DFT results

reaction Mo((CH3)3CN)2(N(CH3)2)2* → Mo((CH3)3CN)2(CH3NCH2)(N(CH3)2)* + H* on Mo(110) precovered with 9.1 O per nm², 1.75 nm² cell | optB88-vdW//rev-vdW-DF2 (remark: the same calculation in rev-vdW-DF2 missed its lab check on clean surfaces' barriers; the barrier may be too high, as the path starts above the reactants' lowest state; the layer rearranges into a higher form than its reference, and a lower one may exist) | ETS − E(gas-phase reactant): -2.48 eV | change in transition-state energy from the clean surface, with both energies relative to the gas: 1.71 eV
amorphous SiO₂ with 4.1 OH/nm², reaction Mo(cht)(CO)3 → Mo(cht)(CO)2* + CO (Mo(cht)(CO)3 = tricarbonyl(cycloheptatriene)molybdenum) at a full inhibitor layer of (dimethylamino)trimethylsilane (bound by SiMe3(NMe2) + H* → SiC3H9* + C2H7N; 2.8 per nm²), less one molecule per cell,, 1.45 nm² cell, gas at 10 Pa | transition-state theory on r2SCAN+rVV10 (remark: not checked against measurements; from a constrained structure, not a true saddle; one patch of a glass that a learned potential made; the slab has a lower form; with estimated vibrations) | log10(r_net / s⁻¹) per site at 150 °C, competing reactions neglected: -17.1 | log10(r_net / s⁻¹) per site at 250 °C, competing reactions neglected: -14.1 | log10(r_net / s⁻¹) per site at 350 °C, competing reactions neglected: -12.0
bare rutile TiO2(110), etch step COF2(g) → COF (on 1 O) + F (on 1 Ti) (COF2 breaking its C-F bond), 1.15 nm² cell | transition-state theory on HSE06-D3(BJ)//r2SCAN+rVV10 (remark: not checked against measurements; sensitive to the slab's thickness) | log10 of the rate in s⁻¹ at which a free site reacts over the barrier with the gas at 1 Torr, 25 °C: -3.9 | log10 of the rate in s⁻¹ at which a free site reacts over the barrier with the gas at 1 Torr, 250 °C: -1.8 | log10 of the rate in s⁻¹ at which a free site reacts over the barrier with the gas at 1 Torr, 600 °C: -0.5 | common logarithm of the elementary-step rate constant in s⁻¹ at 25 °C, referenced to the adsorbed state: -2.6 | common logarithm of the elementary-step rate constant in s⁻¹ at 250 °C, referenced to the adsorbed state: 3.7 | common logarithm of the elementary-step rate constant in s⁻¹ at 600 °C, referenced to the adsorbed state: 7.0
Sn₂Ta (space group Fddd), r2SCAN structure, axes a < b < c | LAK | ballistic conductance per unit area across the (111) plane: 0.408 ×10¹⁵ S/m²
YIrSi (space group Pnma), r2SCAN structure, axes b < a < c | LAK | ballistic conductance per unit area across the (111) plane: 0.278 ×10¹⁵ S/m²
m-ZrO₂, diffusion of interstitial Ga, path: the lowest for long-range travel within one plane, charge +3 | PBEsol (remark: not checked against measurements) | migration energy barrier: 2.29 eV
electron-impact cracking of IrO₂Cl gas to IrO₂⁺ + Cl + 2e⁻ | B2GP-PLYP-D3(BJ)//ωB97X-D3(BJ) (remark: not checked against measurements) | thermochemical reaction threshold ΔE(0 K): 13.75 eV
α-As2Te3 (space group C2/m), Zn on As's site, on the 4i site with 6 Te neighbours at a mean 2.88 Å | HSE06 (remark: spin-orbit coupling matters here, and is left out; a charge may not be stable; this method missed its lab check) | (+/−) charge transition level above the VBM: 0.07 eV | (+/−) charge transition level below the CBM: 0.69 eV
gas-phase ligand-exchange TS for WCl₆ + AlH(CH₃)₂ → WHCl₅ + Al(CH₃)₂Cl, singlet path | ωB97X-D3(BJ) | interatomic distance R(W-Cl) of the cleaving bond: 2.42 Å | bond order (Mayer) of the W–Cl bond undergoing cleavage: 0.77 | interatomic distance R(Al-H) of the cleaving bond: 1.60 Å | bond order (Mayer) of the Al–H bond undergoing cleavage: 0.82 | length of the forming W–H bond: 3.12 Å | Mayer bond order of the developing tungsten–hydrogen bond: 0.13
InGaZnO₄ in the amorphous phase, O atom (neighbours Zn at 1.91 Å (which has 4 O), In at 2.05 Å (5 O), In at 2.07 Å (6 O), Zn at 2.44 Å (4 O); 2.58 Å from the defect) at an O vacancy holding two H (charge 0; as two H on metals; the missing O was bonded to 2 In, 1 Ga and 1 Zn; nearest metals Ga at 2.1 Å, In at 2.2 Å, Zn at 2.3 Å, In at 2.5 Å and Zn at 3.2 Å) | r2SCAN (remark: such values missed their lab check; a learned potential made the glass) | oxygen-17 quadrupolar coupling C_Q: 4.60 MHz | electric field gradient asymmetry parameter: 0.60
gaseous ZrMe3, name: trimethylzirconium | ωB97M-V//ωB97X-D3(BJ) | ΔE for cation relaxation from the neutral equilibrium structure: -0.23 eV | energy of the optimised anion relative to the vertically formed anion: -0.08 eV
(110) surface of non-polar orthorhombic (Pbcn) HfO2, with water at a chemical potential of -1.5 eV from a free molecule's energy at 0 K, lowest termination found | r2SCAN+rVV10 (remark: this method missed its lab check) | surface energy: 1.30 J/m²
AlSb (space group F4̄3m), N interstitial (Nᵢ), with the pure elements as reservoirs | HSE06 (remark: a lower state may be missing; not checked against measurements) | formation energy with the Fermi level at midgap: 1.66 eV | thermodynamically stable charge state at EF = E_VBM + Eg/2: -1 e | formation energy (charge +1, Fermi level at VBM): 1.75 eV | formation energy (charge 0, Fermi level at VBM): 1.79 eV | formation energy (charge -1, Fermi level at VBM): 2.54 eV | formation energy (charge -3, Fermi level at VBM): 4.65 eV
the aqueous equilibrium [Cu(H2O)4]⁺ + C2H2O2S²⁻ ⇌ [Cu(C2H2O2S)(H2O)2]⁻ + 2 H2O, ligand, in any protonation state: thioglycolate | LC-ωPBE-D3(BJ)/SMD//B3LYP-D4 with no outer waters (remark: the same calculation in ωB97M-V/SMD missed its lab check; the method's mean absolute error on like measurements is 8.8 log units) | log K for binding at 25 °C: 23.8
gaseous MoCp2Cl2, name: dichlorobis(cyclopentadienyl)molybdenum | binary-encounter-Bethe (BEB) theory on Hartree-Fock orbitals with an ωB97M-V threshold (remark: not checked against measurements; Hartree-Fock's electronic state may differ from DFT's) | total electron-impact ionization cross section at 8 eV: 0.256 Å² | total electron-impact ionization cross section at 10 eV: 1.02 Å² | total electron-impact ionization cross section at 12 eV: 2.79 Å² | total electron-impact ionization cross section at 15 eV: 6.72 Å² | total electron-impact ionization cross section at 20 eV: 13.5 Å² | total electron-impact ionization cross section at 30 eV: 23.3 Å²
AlN (wurtzite), Y content 16.7% of cation sites, (0001) film at +3% biaxial strain, one quasi-random Al40Y8N48 cell | LDA (remark: the same calculation in r2SCAN+rVV10 missed its lab check) | squared thickness-mode coupling factor k_t²: 20.8 %
lanthanum-doped TiO₂ anatase with interstitial lithium (2 La in place of Ti and 2 Li_int in 8 formula units), lowest arrangement found, stress-free, space group P-1, the ideal anatase cell's axes a ≤ b | PBEsol on r2SCAN+rVV10 geometries (remark: not checked against measurements; the anatase cell is partly reconstructed) | average lanthanum Born charge along a: 4.30 e | mean La BEC along b: 4.38 e | mean lanthanum Born dynamical charge along c: 4.39 e | average titanium Born charge along a: 6.46 e | mean Ti BEC along b: 5.74 e | mean titanium Born dynamical charge along c: 5.33 e
transition state of the gas-phase oxidative addition Ru(PhEt) + H2O → RuH(PhEt)(OH), triplet path; PhEt: ethylbenzene | ωB97X-D3(BJ) | magnitude of the imaginary wavenumber: 1216 1/cm | Hirshfeld charge of the first reactant fragment: 0.17 e | net spin population on the first reactant fragment: 1.73
gaseous GeMe3Br, name: bromotrimethylgermane | r2SCAN-D4//ωB97X-D3(BJ) (remark: not checked against measurements; the ion is at best metastable; a dipole-bound anion wouldn't show in this basis) | EA_ad (anion is a loosely bound fragment complex): -0.09 eV
wurtzite Al₀.₇₅Sc₀.₂₅N with substitutional Be on 6.25% of cations, charge-compensated by N vacancies on 2.08% of the N sublattice, stress-free, one quasi-random Al33Sc12Be3N47 cell | HSE06 (remark: the same calculation in r2SCAN+rVV10 missed its lab check) | high-frequency dielectric constant perpendicular to the c axis: 4.58 | ion-clamped dielectric constant parallel to c: 4.79
Ru(0001)-p(2×2)-O (θ = 1/4, hcp sites), C atom (in C3H7ClSi; bonded to 2 H and 2 C) of reacted Si(nPr)Cl3 (split into C3H7ClSi (on O and Ru) and 2 × Cl (on Ru)), coverage 0.99 per nm² | r2SCAN on r2SCAN+rVV10 geometries (remark: other products may be lower) | initial-state Bader charge of C (no core hole): 0.05 e | Bader atomic charge q(C) in the core-hole final state, hole charge counted: -1.06 e | adsorbate Bader electron gain in the core-hole state (overstates charge transfer): 0.64
isolated neutral Ne–Os diatomic system, lowest electronic state found, classical scattering by the repulsive part of the potential, by centre-of-mass energy | scalar-relativistic PBE0 (remark: not checked against measurements) | momentum-transfer cross section at 100 eV: 3.33 Å² | momentum-transfer cross section at 300 eV: 2.00 Å² | momentum-transfer cross section at 1000 eV: 1.05 Å² | momentum-transfer cross section at 3000 eV: 0.526 Å²
beta-Si₃N₄, N vacancy defect (v_{N}), charge -2, spin 1/2, on the N site with 3 Si at a mean 1.74 Å, about Cs symmetry, nucleus: Si with 4 N at 1.70 to 1.75 Å, 3.23 Å from the atom with the most spin | HSE06 (remark: the isotropic part lacks core polarization) | isotropic HFCC of ²⁹Si: -69.1 MHz | anisotropic part b of the silicon-29 hyperfine interaction (where A∥ = a + 2b): -3.06 MHz
the aqueous equilibrium [Cu(H2O)6]²⁺ + C2H7NO ⇌ [Cu(C2H7NO)(H2O)4]²⁺ + 2 H2O, ligand, in any protonation state: ethanolamine | LC-ωPBE-D3(BJ)/SMD//B3LYP-D4 with no outer waters (remark: the same calculation in ωB97M-V/SMD missed its lab check; the method's mean absolute error on like measurements is 8.8 log units) | log K for binding at 25 °C: 12.5